Simulation summary

| Compound | Space group | System | Theory | Remark | Result |
|---|---|---|---|---|---|
| Zr₂BeCdAl₂ | Cmcm, #63 | - | PBE | - | mean atomic volume 17.4 Å3/atom |
| Zr₅NbSn₂ | P4̄m2, #115 | - | r2SCAN | - | mean atomic volume 21.7 Å3/atom |
| Ti₃S₂Br₆ | P3̄m1, #164 | - | r2SCAN+rVV10 | the magnetic order is undecided | max. atomic moment 0.55 μB; saturation magnetic polarisation J_s 0.09 T; Fermi-level spin polarization magnitude 100 %; ferromagnetic stabilization energy relative to the lowest competing magnetic order 0.0 meV per magnetic atom |
| MgVB₄ | Immm, #71 | NSP calculation | r2SCAN | - | mean atomic volume 8.4 Å3/atom |
| Mo(OH)₃ | R3c, #161 | - | r2SCAN+U+rVV10 | - | magnetic moment 0.00 μ_B/atom |
| FeO(SO₄) | C2/c, #15 | - | r2SCAN | - | max. atomic moment 2.97 μB; saturation magnetic polarisation J_s 0.00 T; ferromagnetic stabilization energy relative to the lowest competing magnetic order -53 meV per magnetic atom |
| RbCaI₃ | Pnma, #62 | - | r2SCAN+rVV10 | - | crystallographic density D_x 4.12 g/cc; energy above the lowest-energy combination of other phases -18 meV/atom; cohesive energy per atom 3.30 eV atom⁻¹ |
| layered antiperovskite Na₄OI₂ | - | - | HSE06 | - | computed smallest valence-to-conduction band separation at the same k-point 3.66 eV |
| ScZrC₂ | R3̄m, #166 | - | r2SCAN | - | crystallographic density D_x 5.13 g/cc; energy above the lowest-energy combination of other phases 138 meV/atom; cohesive energy per atom 6.90 eV atom⁻¹; N(E_F) 0.48 per eV per atom |
| Mn₂TeO₆ | P3̄1c, #163 | - | PBE | - | ΔE_f -1.31 eV atom⁻¹ |
| Zn₂AlGe₂As₅ | C2, #5 | - | r2SCAN | - | magnetic moment 0.00 μ_B/atom |
| Co3Pt | R-3m | - | r2SCAN | - | mean atomic volume 12.0 Å3/atom |